Computed values

Within PBEsol ΔSCF on r²SCAN geometries, interstitial H in wurtzite AlN in P63mc (charge +1, atom: Al with 4 N at 1.83 to 2.09 Å and 3 Al at 2.59 Å, 2.0 Å from the defect) (remark: such values missed their lab check, which had only other elements) is found to have a core-level Al 2p binding-energy shift (relative to the perfect crystal) of 0.89 eV.
Within HSE06 ΔSCF on r²SCAN geometries, a defect pair of O-site F and O-site N in sapphire (aluminium oxide) (charge 0, atom: Al with 4 O at 1.80 to 2.00 Å, 1 N at 1.88 Å and 1 F at 2.26 Å, 1.9 Å from the defect) (remark: such values missed their lab check, which had only other elements) is found to have a core-level Al 2p binding-energy shift (relative to the perfect crystal) of -0.43 eV.
An Al atom (bonded to 1 H at 1.62 Å, 3 O at 1.77 to 2.10 Å and 1 Si at 2.43 Å; bonded to the added H; 2.1 Å into the amorphous Al2O3 from the interface) at an O vacancy with added H (charge -1; 1.2 Å into the amorphous Al2O3 from the interface) in a stack of amorphous Al2O3 on amorphous SiO2 was studied in PBEsol ΔSCF on HSE06 geometries (remark: atoms' shifts narrowly missed their lab check; one small model of the interface; atoms move off their sites; the frozen core made Al's shifts 12% off in test molecules), where its core-level Al 2p binding-energy shift (relative to the mean line inside the amorphous Al2O3 without the defect) equals -1.65 eV, its initial-state part of the Al 2p shift (relative to the mean line inside the amorphous Al2O3 without the defect) equals -1.27 eV and its final-state (screening) part of the Al 2p shift (relative to the mean line inside the amorphous Al2O3 without the defect) equals -0.38 eV.